{"formula": "C16H19BrN2O2", "sg": "P21", "xc": "HSE06 hybrid DFT", "theoretical minimum vertical gap between the valence and conduction bands [eV]": 4.27, "theoretical band-gap energy (incl. SOC) [eV]": 4.19}
{"formula": "Mg₄SiSn", "sg": "R-3m", "xc": "HSE06 hybrid DFT", "theoretical minimum vertical gap between the valence and conduction bands [eV]": 1.02, "theoretical band-gap energy (incl. SOC) [eV]": 0.12, "theoretical minimum direct band gap with spin-orbit coupling [eV]": 0.88}